DFT results

* Ir (iridium) in #225, free-standing (110) slab, 1.09 nm thick,, thickness: 8 atomic layers, top-side adsorbate: ordered N at 9.5 atoms/nm², temperature: 300 K, transport direction: [001]: RPBE on rescaled r²SCAN geometries (remark: not checked against measurements; for the clean film: a lower magnetic state may have been missed; for the clean film: functionals differ widely on its moments) fraction of the adsorbate-free film's ballistic conductance along the same lattice direction 0.715